Computed values

## Al4P3As [Cm]
PET-OMat-S (machine-learned potential) results
remark: without LO-TO splitting
highest phonon wavenumber at q = 0 (without LO–TO splitting): 424 1/cm

## WSe<sub>2</sub>, freestanding sheet
SevenNet-l3i5 (machine-learned potential) results
remark: without LO-TO splitting
highest phonon wavenumber at q = 0 (without LO–TO splitting): 293 1/cm